Calculated properties

Mg4Bi2N (I4/mmm); PET-OMat-S (machine-learned potential); bulk modulus K 58 GPa
InAg6Sr2 (P-3m1); PET-OMAD-S (machine-learned potential); bulk modulus K 59 GPa
Al3MnZr3Si2 (P-62m); SevenNet-l3i5 (machine-learned potential); bulk modulus K 122 GPa
ZnPt2Sc (P63/mmc); PET-OMAD-S (machine-learned potential); bulk modulus K 149 GPa
CrZrV2N4 (Pmmm); DFT-HSE06; bulk modulus K 265 GPa
InPdPt (C2/m); DFT-PBEsol; bulk modulus K 179 GPa
Ag3CuCs4O4 (Fmm2); DFT-PBEsol; bulk modulus K 25 GPa
RhNi3Co4Ru4 (Fmm2); MACE-MPA-0 (machine-learned potential); bulk modulus K 236 GPa